2H-WS₂ (space group P6₃/mmc), S vacancy adjacent to N on the S site, 2H stacking, cell parameters taken from experiment, defect charge -1 / DFT-r2SCAN (remark: such values missed their lab check, which had only other elements) / W 4f binding energy shift relative to defect-free bulk in the initial-state approximation (single atom 3.4 Å from the defect centre): -0.55 eV / W 4f binding energy shift relative to defect-free bulk in the initial-state approximation (single atom 3.5 Å from the defect centre): -0.43 eV / average initial-state S 2p core-level shift (CLS, binding-energy scale) from pristine bulk for 2 atoms in the shell 4.1 Å from the defect center, lower in value of the shell's 2 environments: -0.46 eV / mean S 2p BE shift vs. defect-free bulk in the initial-state approximation (2 atoms 4.1 Å from the defect centre, higher-valued of 2 groups at this distance): -0.38 eV / S 2p binding energy shift relative to defect-free bulk in the initial-state approximation (single atom 4.6 Å from the defect centre): -0.37 eV / S 2p binding energy shift relative to defect-free bulk in the initial-state approximation (single atom 4.7 Å from the defect centre): -0.45 eV